LAK on r²SCAN geometries gives an In atom (neighbours O at 2.13, 2.22, 2.22 and 2.25 Å; H at 1.95 Å; nearest metal Zn at 3.15 Å; 1.95 Å from the defect) at an O vacancy with one H 3.6 Å away (charge 0; as H on metal; the missing O was bonded to 2 In and 2 Zn; the metals nearest to the vacant site are In at 1.9 Å, In at 2.2 Å, Zn at 2.3 Å, Zn at 2.5 Å and In at 3.5 Å) in amorphous mixed oxide of indium, gallium and zinc in the atomic proportions 1:1:4 (remark: a learned potential made the glass; it may ionize in a larger cell; this form is never the stable one in HSE06) a l = 0 component of the spin population in the atom's PAW augmentation sphere of 0.033 electrons, an atomic p spin population (PAW sphere) of 0.048 electrons and a d contribution to the atomic spin moment inside the PAW sphere of 0.008 electrons. DFT-r2SCAN predicts that an In atom (neighbours O at 2.05, 2.06, 2.08, 2.12 and 2.57 Å; nearest metal In at 3.04 Å; 2.8 Å from the defect) at an O vacancy with one H 2.8 Å away (charge 0; as H on metal; the missing O was bonded to 1 In and 2 Ga; the metals nearest to the vacant site are Ga at 2.1 Å, In at 2.2 Å, Ga at 2.6 Å, In at 2.8 Å and Ga at 3.2 Å) in In-Ga-O in the amorphous phase (In:Ga at. ratio 1:5) (remark: a learned potential made the glass; this form is never the stable one in HSE06) has a l = 0 component of the spin population in the atom's PAW augmentation sphere of 0.021 electrons, an atomic p spin population (PAW sphere) of 0.013 electrons and a d contribution to the atomic spin moment inside the PAW sphere of 0.009 electrons. DFT-r2SCAN predicts that an O atom (neighbours Ga at 1.81 Å (which has 4 O), Zn at 1.90 Å (4 O), Zn at 1.97 Å (5 O); 2.46 Å from the defect) at an O vacancy with two H 3.8 and 4.0 Å away (charge +1; as unbonded H and H on metal; the missing O was bonded to 3 Ga; the metals nearest to the vacant site are Ga at 1.7 Å, Ga at 2.1 Å, Ga at 2.5 Å, Ga at 3.0 Å and Ga at 3.4 Å) in Ga-Zn-O in the amorphous phase (Ga:Zn at. ratio 5:1) (remark: a learned potential made the glass; this form is never the stable one in HSE06) has a l = 0 component of the spin population in the atom's PAW augmentation sphere of 0.003 electrons and an atomic p spin population (PAW sphere) of 0.053 electrons. DFT-r2SCAN predicts that an O atom (neighbours Zn at 1.98 Å (which has 4 O), In at 2.11 Å (6 O), In at 2.14 Å (3 O); 3.4 Å from the defect) at an O vacancy holding one H (charge 0; as H on metal; the missing O was bonded to 2 In and 1 Ga; nearest metals Ga at 1.6 Å, In at 1.7 Å, Ga at 3.3 Å, In at 3.4 Å and Zn at 3.5 Å) in amorphous mixed oxide of indium, gallium and zinc in the atomic proportions 2:1:2 (remark: a learned potential made the glass; it may ionize in a larger cell; this form is never the stable one in HSE06) has a l = 0 component of the spin population in the atom's PAW augmentation sphere of 0.004 electrons and an atomic p spin population (PAW sphere) of 0.063 electrons.